AM05 run on VCrO₄ in Pmn2₁ finished: magnetization M = 0.5 μB per atom
r2SCAN meta-GGA run on FeMgSrF₆ in P3̄1c finished: magnetization M = 0.4 μB per atom
r2SCAN meta-GGA run on CoFeLi₂O₄ in C2/m finished: magnetization M = 0.6 μB per atom
PBE+U run on olivine NiMgSiO₄ finished: magnetization M = 0.0 μB per atom
DFT (PBEsol) run on PbVO3 in P4mm, spins alternating (110) planes finished: magnetization M = 0.0 μB per atom
DFT (PBE) run on Al₂Ni₃Pt₃ in Pmmm, (001) plane strained biaxially by +2.4% finished: magnetization M = 0.2 μB per atom
DFT (PBEsol) run on Mn3BN3 in P4/mmm finished: magnetization M = 1.2 μB per atom
DFT (PBE) run on Ru₂Si in P6₃/mmc, under 3 GPa pressure finished: magnetization M = 0.2 μB per atom
r2SCAN meta-GGA run on AlCo₂Ti in P4/mmm, uniaxially strained by -1.5% along [001] finished: magnetization M = 0.3 μB per atom; vs observed: unstrained AlCo2Ti (Fm-3m): saturation moment per atom 0.177 μB (at 4.2 or 5 K)
r2SCAN meta-GGA run on MnTi₂Sr₃O₉ in P6₃/mmc finished: magnetization M = 0.2 μB per atom
DFT-LDA run on TaGaCu₄O₈ in I4̄m2 (remark: doubtful: the run may have ended in a false, metastable or unconverged electronic or spin state) finished: magnetization M = 0.0 μB per atom
LAK run on V₃HfO₈ in Cmmm finished: magnetization M = 0.2 μB per atom
DFT-LDA run on AlMnF₅ in Cmcm, alternating spin-up and spin-down (001) planes finished: magnetization M = 0.0 μB per atom
DFT (PBE) run on Mn2HgSn in Pmmm, +4.5% biaxial strain in the (100) plane, other dimensions held finished: magnetization M = 0.0 μB per atom
HSE06 hybrid DFT run on VNbO4 in Cmmm, -4.5% uniaxial strain along [100], other dimensions held finished: magnetization M = 0.3 μB per atom
DFT (PBEsol) run on BiFeO3 in P4mm, on the lattice of BiRuO3 finished: magnetization M = 0.7 μB per atom; vs observed: BiFeO3 (perovskite): saturation moment per atom 0.01 μB (in a saturating field, 5 K, weak ferromagnetism of canted antiferromagnet, epitaxial film, SQUID magnetometry)
rSCAN run on ReWS₃Se in P3m1 finished: magnetization M = 0.1 μB per atom
r2SCAN meta-GGA run on ThNi2 in P6/mmm, on the lattice of ThCu2 finished: magnetization M = 0.0 μB per atom
DFT (PBE) run on V₃TaO₈ in Cmmm, (100) plane strained biaxially by -0.8% finished: magnetization M = 0.3 μB per atom
DFT (PBEsol) run on Ni₆PtFe in Pmm2, (001) plane strained biaxially by -1.5%, remaining dimensions unchanged finished: magnetization M = 0.9 μB per atom
DFT (PBEsol) run on bcc Fe finished: magnetization M = 2.1 μB per atom; vs observed: saturation moment per atom 2.2 μB (bulk)
DFT-LDA run on FeGeO₃ in C2/c finished: magnetization M = 0.8 μB per atom
DFT (PBEsol) run on Fe₅Mn₅B₄Si₂ in Cm, (001) plane strained biaxially by -2% finished: magnetization M = 0.9 μB per atom
HSE06 hybrid DFT run on CdMnCl₄, 2D slab, with the lattice vectors of MgCdCl₄ finished: magnetization M = 0.8 μB per atom
r2SCAN meta-GGA run on CoBaC₂O₆ in C2/m finished: magnetization M = 0.0 μB per atom
r2SCAN meta-GGA run on Al₂MnVB₂ in Amm2 finished: magnetization M = 0.2 μB per atom
DFT (PBEsol) run on rutile VO2 in P42/mnm, +3% uniaxial strain along [100] finished: magnetization M = 0.3 μB per atom
HSE06 hybrid DFT run on H₂FeSeO₅ in C2/c finished: magnetization M = 0.4 μB per atom
r2SCAN meta-GGA run on Au₃Ir₃Mn₂ in P4̄m2 finished: magnetization M = 1.0 μB per atom
rSCAN run on Ta₂Cu₂O₇ in C2 finished: magnetization M = 0.0 μB per atom
DFT (PBE) run on V₂Fe₂Cr₂Si₅ in Ibam finished: magnetization M = 0.3 μB per atom
DFT (PBEsol) run on TaRuPb₂O₆ in Pmm2 finished: magnetization M = 0.1 μB per atom